Computed values

[PBEsol] YSc2AlN4 (space group C2/m): ⟨dNN⟩ (Al site, 6-fold coordination) = 2.189 Å
[r2SCAN] Al2GeSiO7 (space group Cm): ⟨dNN⟩ (Al site, 6-fold coordination) = 2.048 Å
[PBEsol] Sc2InAlN4 (space group P2/m): ⟨dNN⟩ (Al site, 6-fold coordination) = 2.159 Å
[PBEsol] YAl3N4 (space group C2/m): ⟨dNN⟩ (Al site, 6-fold coordination) = 2.110 Å
[PBE] ScAlGaN3 (space group C2/c): ⟨dNN⟩ (Al site, 6-fold coordination) = 2.105 Å
[r2SCAN] Y2Sc2AlN5 (space group C2/m): ⟨dNN⟩ (Al site, 6-fold coordination) = 2.218 Å
[PBEsol] AuAlMn3O8 (space group Cm): ⟨dNN⟩ (Al site, 6-fold coordination) = 2.079 Å
[PBE] InAlO3 (space group C2/m): ⟨dNN⟩ (Al site, 6-fold coordination) = 1.979 Å
[PBE] AuAlS2 (space group C2/m): ⟨dNN⟩ (Al site, 6-fold coordination) = 2.449 Å
[PBEsol] Sc5AlN6 (space group C2/m): ⟨dNN⟩ (Al site, 6-fold coordination) = 2.147 Å